| formula | symmetry | system | method | result | experimental value |
|---|---|---|---|---|---|
| Ga6PN2As3 | P31m | - | r2SCAN | volume 18.1 Å³/atom | - |
| TiWAl4 | Amm2 | hafnium-for-titanium substitution, 25% Hf-doped | PBE | density of states within about 0.4 eV of the Fermi energy 0.557 states/eV per atom | - |
| alpha-cristobalite silica | P41212 | (100) face, film thickness 5.0 Å | PBE+D3(BJ) | ionization energy 8.55 eV | SiO2 (amorphous): ionisation energy = 9.4 eV |
| ordered W0.25Mo0.75C | P63/mmc | oxygen-for-carbon substitution (next to 6 Mo), 1/16 substitution | r2SCAN | density of states within about 0.4 eV of the Fermi energy 0.289 states/eV per atom | - |
| TiGeSi | Fdd2 | (010) surface, 10.8 Å film | PBEsol | average nearest-neighbour interatomic distance 2.575 Å; geometric slab thickness excluding atomic radii 8.879 Å; shortest nearest-neighbor distance 2.542 Å | - |
| ordered Sn0.5Si0.5O2 | P21 | phosphorus-for-oxygen substitution (site 1 of 4), 1/16 substitution | PBEsol | net spin magnetic moment per cell 1 μB; largest local magnetic moment (spin contribution) 0.378 μB | - |
| Al2GaP2As | Imm2 | - | PBE+D3 | theoretical maximum bandgap in the neighbourhood of the Fermi energy 1.448 eV; theoretical HOMO-LUMO energy gap ΔEHL 1.448 eV | - |
| Ti4AlC2As | P-6m2 | Ga substituting for Al, 1 in 4 | r2SCAN | a-axis length 3.126 Å; c 12.85 Å; doped-site bond distance d_avg, averaged over the 12 nearest neighbours 2.998 Å; relative change in volume per atom -0.195 % | - |